First-principles data

[RPBE] olivine cobalt orthosilicate (remark: in its own antiferromagnetic order): net spin moment = 0.00 Bohr magnetons per atom
[r2SCAN+D3] osmium [P63/mmc]: cell parameter a = 2.730 Å, unit-cell edge length c = 4.307 Å [experiment: a = 2.74, c = 4.32 Å (hcp, 298 K)]
[RPBE] alpha-MnMoO4 [C2/m]: m_spin(Mn) = 4.08 μB
[PBE0] strontium aluminum niobate [Fm-3m]: atomic volume = 11.7 Å³ per atom
[r2SCAN+rVV10, at 300 K with vibrations] alpha-magnesium bismuthide: atomic volume = 28.1 Å³ per atom
[BLYP] vanadium aluminum carbide MAX phase [P63/mmc] (remark: without LO-TO splitting): maximum zone-center phonon frequency (no LO-TO splitting) = 651 cm^-1
[r2SCAN+rVV10] full-Heusler Ni2HfSn [Fm-3m]: E_form = -0.51 eV/atom
[BEEF-vdW] YbIn3 [Pm-3m]: longitudinal sound speed cl = 2.89 km/s, transverse sound velocity = 1.70 km/s, Debye temp. = 188 K